Relaxed structures from a DFT study of an O vacancy near the interface of orthorhombic Hf0.5Zr0.5O2(100) on amorphous Al2O3

They can include metastable forms and reference structures, such as a clean host or a free molecule. Learned potentials proposed many of the starting structures, and made any amorphous part.

A periodic cell (Al108Hf50O361Zr50, charge +2), relaxed in HSE06:
569
Lattice="11.3553 11.343 0 -11.2586 11.343 0 0 0 24.4208" pbc="T T T"
O -4.134 15.314 0.035
O 3.62 8.177 0.106
O -3.747 8.67 0.101
O 7.514 8.696 0.105
O -6.778 10.749 0.121
O 4.488 10.775 0.085
O -5.046 12.943 0.09
O 6.26 12.932 0.118
O 7.163 15.309 0.083
O 1.419 3.397 0.186
O -2.67 6.109 0.177
O -7.663 8.159 0.155
O 1.443 14.745 0.185
O -6.55 15.835 0.225
O 4.751 15.83 0.245
O -2.618 17.47 0.172
O -1.225 10.087 0.381
O 10.062 10.106 0.357
O -0.161 6.47 0.518
O -9.447 11.013 0.486
O 1.816 10.999 0.513
O -2.264 13.543 0.49
O 9.007 13.531 0.476
O -0.11 17.835 0.507
Zr 4.148 6.387 1.049
Zr -4.876 11.121 0.963
Zr 6.407 11.101 0.953
Zr 1.965 12.986 1.137
Zr -2.386 15.604 1.144
Zr 4.205 17.705 1.072
Zr -2.435 4.26 1.158
Zr -0.206 8.332 1.22
Zr -9.345 12.989 1.157
Zr -0.162 19.691 1.218
Hf 1.079 5.073 1.418
Hf 1.122 16.422 1.421
Hf -3.743 7.222 1.512
Hf -8.05 9.73 1.487
Hf 3.245 9.733 1.453
Hf -1.378 11.971 1.545
Hf -5.714 14.39 1.46
Hf 5.59 14.379 1.48
Hf -3.706 18.564 1.502
Hf 9.907 11.973 1.558
O -7.471 13.168 1.802
O 3.828 13.171 1.816
O -3.136 10.963 1.966
O 8.156 10.962 1.962
O -0.653 4.044 2.077
O 1.536 8.608 2.066
O -0.615 15.416 2.087
O 1.577 19.97 2.071
O -5.378 6.207 2.249
O 5.929 6.191 2.235
O -1.851 7.93 2.421
O -1.807 19.282 2.408
O 0.414 1.141 2.496
O 2.798 5.647 2.514
O -6.216 10.224 2.487
O 5.082 10.22 2.459
O 0.466 12.497 2.488
O 2.84 16.998 2.526
O -3.95 14.768 2.557
O 7.354 14.761 2.58
O 3.855 8.005 2.729
O -5.196 12.568 2.703
O 6.1 12.562 2.718
O 1.626 3.401 2.791
O -2.94 5.675 2.799
O -7.462 8.016 2.76
O 1.668 14.76 2.797
O -2.894 17.027 2.803
O -0.743 10.294 2.862
O -0.704 21.637 2.861
O 0.385 6.406 3.102
O -4.202 8.561 3.105
O 7.101 8.557 3.1
O -8.662 10.961 3.116
O 2.646 10.953 3.11
O 0.428 17.762 3.107
O -1.859 13.128 3.208
O 9.441 13.127 3.211
O -6.375 15.299 3.211
O 4.926 15.312 3.218
Zr -2.502 9.664 3.708
Zr 8.796 9.655 3.707
Zr -6.905 11.982 3.729
Zr 4.388 11.981 3.726
Zr -0.159 2.896 3.784
Zr 2.11 7.431 3.781
Zr -0.113 14.245 3.779
Zr 2.154 18.777 3.796
Zr -4.716 5.136 3.868
Zr -4.667 16.475 3.859
Hf 3.075 4.085 4.11
Hf -1.419 6.373 4.077
Hf 5.327 8.649 4.083
Hf -5.975 8.652 4.096
Hf -10.507 10.896 4.106
Hf 0.804 10.902 4.094
Hf -3.693 13.192 4.074
Hf 7.604 13.19 4.086
Hf 3.118 15.436 4.12
Hf -1.372 17.711 4.082
O 0.958 8.868 4.65
O -3.569 11.126 4.633
O 7.735 11.118 4.635
O -8.068 13.368 4.631
O 3.236 13.376 4.631
O -1.289 4.343 4.673
O -5.85 6.621 4.72
O 5.462 6.618 4.71
O -1.242 15.689 4.678
O 1.003 20.208 4.664
O 0.151 1.284 5.13
O 2.42 5.827 5.118
O -2.085 8.106 5.087
O -6.614 10.394 5.124
O 4.696 10.389 5.11
O 0.203 12.633 5.122
O 2.463 17.178 5.135
O -2.037 19.446 5.09
O -4.316 14.882 5.186
O 6.984 14.884 5.193
O 1.318 3.547 5.407
O -3.205 5.833 5.383
O -7.746 8.125 5.399
O 3.562 8.121 5.376
O -0.927 10.374 5.434
O -5.445 12.643 5.369
O 5.86 12.641 5.381
O 1.365 14.901 5.422
O -3.153 17.172 5.403
O -0.873 21.713 5.449
O -0.172 6.582 5.807
O -4.672 8.868 5.805
O 6.631 8.859 5.803
O -9.212 11.093 5.836
O 2.099 11.102 5.822
O -2.407 13.386 5.827
O 8.896 13.378 5.83
O -6.905 15.644 5.836
O 4.393 15.65 5.849
O -0.126 17.924 5.828
Zr -2.562 4.086 6.413
Zr 4.227 6.359 6.399
Zr -0.302 8.634 6.394
Zr -4.797 10.901 6.385
Zr 6.512 10.898 6.386
Zr -9.309 13.127 6.404
Zr 1.997 13.134 6.399
Zr -2.51 15.426 6.42
Zr 4.274 17.709 6.416
Zr -0.255 19.973 6.412
Hf 0.957 5.142 6.716
Hf -3.546 7.423 6.716
Hf -8.053 9.696 6.748
Hf 3.251 9.698 6.724
Hf -1.279 11.961 6.719
Hf 10.027 11.959 6.729
Hf -5.766 14.216 6.737
Hf 5.54 14.221 6.747
Hf 1.009 16.492 6.739
Hf -3.502 18.763 6.724
O -0.733 3.993 7.312
O -5.23 6.273 7.268
O 6.074 6.265 7.271
O 1.528 8.598 7.296
O -2.995 10.841 7.318
O 8.315 10.828 7.318
O -7.478 13.067 7.3
O 3.824 13.073 7.301
O -0.684 15.349 7.319
O 1.571 19.94 7.324
O 0.455 1.109 7.744
O 2.726 5.661 7.7
O 0.5 12.466 7.728
O 2.772 17.022 7.73
O -1.785 7.959 7.76
O -6.261 10.21 7.796
O 5.039 10.206 7.781
O -3.998 14.757 7.772
O 7.307 14.758 7.765
O -1.737 19.295 7.78
O 1.599 3.388 8.046
O -2.862 5.674 7.99
O -7.413 7.963 8.017
O 3.885 7.951 7.992
O -0.662 10.209 8.029
O -5.119 12.497 8.032
O 6.182 12.5 8.04
O -2.827 17.026 8.041
O 1.656 14.743 8.067
O -0.623 21.55 8.059
O 0.378 6.301 8.444
O -4.135 8.531 8.46
O 7.169 8.534 8.457
O -8.621 10.806 8.514
O 2.685 10.82 8.483
O -1.853 13.12 8.483
O 9.454 13.117 8.485
O -6.356 15.33 8.48
O 4.945 15.334 8.496
O 0.421 17.643 8.496
Zr -0.2 2.861 9.048
Zr -4.681 5.157 9.013
Zr 2.107 7.384 8.994
Zr -6.872 11.919 9.042
Zr 4.42 11.936 9.029
Zr -0.142 14.202 9.046
Zr -4.651 16.483 9.027
Zr 2.176 18.736 9.023
Zr -2.457 9.716 9.071
Zr 8.841 9.71 9.081
Hf 3.092 4.003 9.344
Hf -1.427 6.395 9.348
Hf -10.483 10.808 9.316
Hf 0.827 10.817 9.292
Hf -5.92 8.59 9.41
Hf 5.358 8.589 9.366
Hf -3.66 13.178 9.401
Hf 7.654 13.192 9.412
Hf 3.144 15.357 9.379
Hf -1.377 17.729 9.379
O -5.924 6.543 9.835
O 5.407 6.552 9.837
O 0.943 8.813 9.921
O -8.065 13.307 9.924
O 3.24 13.319 9.939
O -1.215 4.375 10.007
O -3.583 11.171 9.985
O 7.703 11.165 9.958
O -1.187 15.702 9.999
O 0.978 20.139 9.959
O 2.449 5.733 10.223
O 0.195 1.19 10.325
O 0.252 12.539 10.296
O 7.082 14.93 10.348
O 2.48 17.085 10.268
O -2.013 8.123 10.413
O -4.264 14.894 10.385
O -3.238 5.886 10.545
O -6.564 10.342 10.511
O 4.723 10.34 10.479
O -1.986 19.451 10.454
O -0.992 10.433 10.628
O -3.189 17.159 10.629
O 1.316 3.475 10.711
O -7.771 8.076 10.682
O 3.532 8.058 10.654
O 10.34 10.419 10.681
O -5.524 12.681 10.711
O 5.774 12.7 10.719
O 1.358 14.831 10.746
O -4.55 8.896 11.035
O 6.73 8.891 10.997
O -0.191 6.621 11.17
O -9.207 10.926 11.217
O 2.108 10.931 11.182
O -2.352 13.378 11.159
O 8.951 13.365 11.161
O -6.9 15.587 11.186
O 4.417 15.58 11.238
O -0.183 17.957 11.301
Zr -9.355 12.91 11.525
Zr 1.92 12.909 11.528
Zr -2.687 4.163 11.647
Zr 4.068 6.267 11.617
Zr -0.251 8.748 11.642
Zr -2.565 15.421 11.645
Zr 4.181 17.634 11.623
Zr -4.801 10.875 11.711
Zr 6.463 10.891 11.666
Zr -0.173 20.105 11.699
Hf 0.776 5.048 11.869
Hf 0.906 16.414 11.944
Hf -3.496 18.755 11.881
Hf -3.429 7.419 11.963
Hf 3.365 9.546 12.098
Hf -7.917 9.566 12.141
Hf -1.246 11.921 12.176
Hf 10.089 11.98 12.163
Hf -5.859 14.132 12.171
Hf 5.373 14.081 12.242
O 5.91 6.725 12.356
O -5.39 6.798 12.364
O 8.396 10.719 12.598
O -0.866 4.117 12.653
O 2.328 5.938 12.706
O -2.865 10.674 12.709
O -7.801 13.359 12.736
O -0.781 15.453 12.666
O 1.503 8.534 12.783
O 3.471 13.285 12.764
O 2.486 17.265 12.756
O 1.562 19.879 12.794
O 0.427 1.635 12.943
O 0.429 12.952 12.933
O 7.156 14.722 12.977
O -4.117 14.867 12.999
O -2.986 5.701 13.103
O -1.641 8.08 13.118
O -0.19 10.344 13.105
O 5.174 9.811 13.155
O -6.125 9.941 13.205
O 6.176 12.245 13.216
O -5.047 12.356 13.202
O -2.694 17.183 13.292
O -1.554 19.556 13.297
O -0.198 21.692 13.256
O 3.821 7.68 13.416
O -7.458 7.754 13.454
O 7.316 8.285 13.712
O -3.937 8.262 13.818
O -1.85 1.951 13.876
Al -0.33 2.979 13.928
O 1.359 3.896 13.852
Al -5.653 7.702 13.939
Al 5.599 7.767 13.878
Al 8.547 9.523 13.864
O -8.471 10.421 13.944
O 2.863 10.434 13.896
O -1.846 13.326 13.89
Al -0.279 14.288 13.944
O 1.443 15.173 13.889
Al 2.094 7.158 14.038
O -6.811 15.237 14.047
Al 2.176 18.515 14.032
Al 2.929 3.012 14.104
Al -2.649 9.503 14.085
Al 1.196 9.908 14.198
Al 2.945 14.187 14.202
O 4.468 15.086 14.159
Al -1.334 18.03 14.198
Al 8.004 14.045 14.345
O 0.358 17.57 14.28
Al 1.221 21.249 14.314
Al -3.357 14.064 14.366
O 0.306 6.364 14.471
Al -1.135 7.35 14.727
Al -3.594 5.679 14.76
O -5.361 6.02 14.809
O 5.93 6.096 14.808
Al 6.512 11.628 14.827
Al -4.873 11.682 14.827
Al -3.621 17.049 14.866
Al -7.071 9.92 14.992
Al 4.23 9.951 14.982
Al 4.466 5.193 15.197
O 7.917 10.482 15.219
Al 4.521 16.468 15.209
O 2.752 5.806 15.337
O 1.592 8.419 15.282
O -3.55 10.549 15.261
O 1.583 19.703 15.297
O -3.144 4.088 15.427
Al 0.974 4.951 15.396
O -1.274 9.046 15.38
Al 1.045 16.273 15.384
O 2.803 17.137 15.35
O -5.998 8.501 15.492
O 5.308 8.528 15.471
O 7.151 13.082 15.482
O -4.273 13.159 15.511
O -3.143 15.459 15.469
O -0.458 3.809 15.595
O 0.765 10.963 15.634
O 2.351 13.439 15.576
O -8.788 13.697 15.587
O -0.44 15.193 15.577
O -2.387 6.592 15.723
O -2.305 17.988 15.695
O -10.398 11.017 15.752
O -6.262 11.322 15.799
O 5.12 11.295 15.788
Al -9.476 12.424 16.402
O -8.02 9.854 16.538
O 3.27 9.926 16.509
Al 1.664 12.232 16.53
Al -0.307 9.952 16.583
Al -1.885 3.91 16.699
Al -1.843 15.264 16.702
O 4.456 4.91 16.945
Al 2.22 8.647 16.94
Al 2.259 19.929 16.925
Al -5.152 8.115 16.995
Al 6.156 8.145 16.984
Al -3.119 10.292 16.958
Al 8.273 10.291 16.953
O 4.488 16.215 16.959
O 1.168 5.231 17.215
Al -3.931 13.327 17.202
Al 7.421 13.308 17.179
O 1.208 16.581 17.217
O -3.431 8.604 17.315
O 7.913 8.611 17.269
O -2.181 13.629 17.335
O -2.199 2.282 17.393
O -4.63 6.425 17.424
O -1.517 10.869 17.432
O 9.829 10.88 17.434
O -4.553 17.78 17.389
Al 0.275 22.066 17.366
Al 2.92 5.665 17.474
Al -6.952 10.95 17.487
Al 4.349 11 17.477
Al 2.967 16.975 17.478
O 0.42 1.285 17.622
Al -2.618 18.223 17.619
Al -2.718 6.859 17.652
O -4.004 11.626 17.746
O 7.346 11.599 17.711
O 3.103 7.384 17.757
O 0.73 9.182 17.801
O -8.496 11.979 17.812
O 2.821 11.957 17.849
O 0.474 12.686 17.781
O 6.512 14.558 17.811
O 3.14 18.69 17.777
O -5.901 9.406 17.927
O 5.385 9.415 17.923
O -4.813 14.564 17.916
Al -5.315 16.203 17.913
Al 5.993 16.177 17.904
O 0.927 20.563 17.94
O -2.236 5.064 17.986
O -2.185 16.433 17.974
O -0.965 7.178 18.239
Al -1.19 12.465 18.314
O -0.882 18.532 18.254
Al 10.073 12.466 18.469
Al 0.214 5.875 18.577
Al 0.28 17.213 18.61
O -6.255 11.61 19.032
O 5.104 11.674 18.981
Al -9.67 12.44 19.125
Al 1.673 12.424 19.173
O 3.099 5.338 19.287
Al 0.054 8.353 19.296
O 3.147 16.674 19.303
Al 0.109 19.691 19.309
Al 6.909 11.485 19.426
O 1.228 7.018 19.463
O -11.147 11.273 19.507
Al -4.389 11.469 19.459
O 1.275 18.366 19.545
Al -6.207 9.163 19.61
Al 5.024 9.21 19.608
O 1.656 2.824 19.712
O -3.293 6.781 19.72
Al 3.063 7.252 19.749
O 1.724 14.185 19.746
O 5.893 16.249 19.669
O -5.436 16.272 19.678
O -3.266 18.129 19.732
Al 3.15 18.543 19.745
O -0.417 4.79 19.81
O -6.254 7.431 19.85
O -7.976 9.137 19.846
O 3.245 9.203 19.838
O -1.051 13.504 19.806
O -0.387 16.112 19.809
O -1.117 2.232 19.863
O 5.011 7.471 19.85
O -2.42 11.563 19.917
O 8.846 11.603 19.904
Al -2.239 5.149 19.97
O 0.52 11.18 19.983
Al -2.202 16.495 19.977
O -1.468 8.905 20.14
Al 3.046 3.878 20.228
O -1.424 20.225 20.159
O -3.22 3.753 20.341
Al -4.954 6.406 20.349
Al 6.313 6.441 20.348
O 6.428 10.054 20.345
O -6.857 14.122 20.328
O -3.155 15.071 20.307
Al 3.091 15.219 20.261
O -4.852 10.034 20.369
Al 4.466 12.419 20.439
O -4.426 12.972 20.366
O 6.862 12.994 20.353
O 4.486 14.174 20.366
Al 0.148 14.57 20.433
Al 0.11 3.271 20.469
O -8.661 11.79 20.47
O 2.796 11.883 20.5
Al -6.928 12.373 20.452
Al -5 14.705 20.464
Al 6.298 14.725 20.529
Al 10.2 10.584 20.622
Al -2.647 13.358 20.634
Al 2.064 10.235 20.743
Al -1.054 10.589 20.662
Al 8.628 13.396 20.662
Al -9.03 10.093 20.829
O 0.865 20.469 20.944
O 0.833 8.94 20.971
Al -2.376 7.694 21.15
Al -2.365 19.03 21.163
O -1.971 5.996 21.587
O -1.933 17.343 21.597
O 3.045 7.176 21.796
O 3.112 18.519 21.812
O 2.501 4.296 21.913
O -6.325 11.609 21.95
O 2.537 15.658 21.94
O -3.541 8.701 22.035
O 7.729 8.715 22.032
O 5.034 11.647 21.956
O -4.861 6.229 22.087
Al -4.995 10.297 22.123
Al 6.303 10.315 22.102
O 0.269 14.122 22.14
O -4.844 17.602 22.084
O 0.244 2.774 22.154
O 6.283 14.846 22.329
O -5.049 14.863 22.276
O 0.479 6.361 22.449
Al 0.284 8.117 22.413
O 2.782 10.102 22.415
O -1.034 10.574 22.411
O 10.313 10.633 22.365
O -2.522 13.429 22.405
O 8.791 13.421 22.417
O 0.523 17.786 22.427
Al 0.307 19.54 22.386
O 5.29 8.9 22.538
O -8.43 10.035 22.474
Al 2.137 5.91 22.639
O -5.964 8.862 22.561
Al 2.164 17.272 22.649
Al 3.59 8.559 22.799
Al 1.818 2.995 22.942
O -1.423 7.991 22.91
Al -7.636 8.491 22.858
Al 1.84 14.339 22.936
O -1.397 19.381 22.891
Al -4.666 7.756 23.117
Al 6.578 7.789 23.11
Al 3.68 11.489 23.11
Al -7.614 11.467 23.19
Al -1.234 6.011 23.309
Al -1.182 17.371 23.31
Al -1.113 2.485 23.432
Al -2.456 9.582 23.405
Al 8.813 9.591 23.414
O -3.889 10.867 23.394
O 7.421 10.88 23.377
O -8.507 12.947 23.369
O 2.781 12.956 23.397
Al -1.07 13.831 23.428
Al 7.368 13.832 23.448
Al -3.975 13.851 23.383
Al -5.205 16.329 23.404
Al 6.112 16.318 23.431
O -1.255 4.233 23.798
O 0.816 8.954 23.832
Al 0.24 10.688 23.816
O -1.197 15.591 23.793
O 0.852 20.337 23.817
Al 0.273 22.062 23.811
O -0.118 12.445 24.23
O -0.163 1.118 24.256
O -5.374 6.676 24.338
O 5.925 6.69 24.337
O 2.434 5.824 24.365
O 2.47 17.178 24.373
